Computed values

r²SCAN run on monoclinic barium thiocyanate (Ba(SCN)2) (space group C2/c) finished: valence-band separation Ev1 − Ev2 = 0.00 eV
r2SCAN+U run on orthorhombic KAc2UO6 (space group Pnnm) finished: average Bader charge of K = 0.85 e, average Bader charge of Ac = 2.27 e, average Bader charge of U = 2.78 e, average Bader charge of O = -1.36 e
r²SCAN run on monoclinic CaY2PuN4 (space group P2/m) finished: Pu local moment = 3.68 μ_B
r2SCAN shifted to the HSE06 gap run on Mg2ZrSnO6 (space group R3) finished: index of refraction at 589 nm for light polarized perpendicular to the c-axis = 1.94, index of refraction along c at a wavelength of 589 nm = 1.90
r²SCAN run on tetragonal Sc2Zn2Ga (space group P4/mbm) finished: average volume per atom = 18 Å³/atom
HSE run on hexagonal lanthanum oxyselenide (La2O2Se) (space group P6_3/mmc) finished: theoretical Eg (direct) = 3.30 eV, bandgap calculated with spin–orbit coupling (SOC) = 3.06 eV, theoretical lowest direct energy gap with spin–orbit effects = 3.16 eV
HSE run on tetragonal CuGaCrO4 (space group P4_122) finished: theoretical band-gap energy = 3.3 eV
r²SCAN run on orthorhombic TaW5Mo6 (space group Immm) finished: heat of formation = -0.1 eV atom⁻¹
r²SCAN run on tetragonal Ta5CrFe4 (space group P4/mmm) finished: magnetization M = 0.3 Bohr magnetons per atom
r²SCAN run on orthorhombic NbMnNiIr (space group Pmmm) finished: plasma frequency = 4.60 eV, Fermi velocity vF (rms) = 4.30 ×10⁵ m/s, λ × ρ0 = 11.3 ×10⁻¹⁶ Ω m², min. plasma freq. = 4.02 eV, maximum Drude plasma frequency = 5.28 eV, ρλ along the most favorable axis = 9.22 ×10⁻¹⁶ Ω m²
r²SCAN run on tetragonal La2MgIr3Sb4 (space group P-4m2) finished: principal EFG component Vzz at the La site = 3.09 ×10²¹ V/m², EFG asymmetry parameter η at the La site = 0.66, magnitude of CQ(La) = 15.4 MHz, highest ν_NQR(La) = 3.14 MHz, principal EFG component Vzz at the Mg site = -0.51 ×10²¹ V/m², EFG asymmetry parameter η at the Mg site = 0.00
HSE run on trigonal KAgZrF6 (space group P312) finished: theoretical Eg (direct) = 5.44 eV, bandgap calculated with spin–orbit coupling (SOC) = 5.31 eV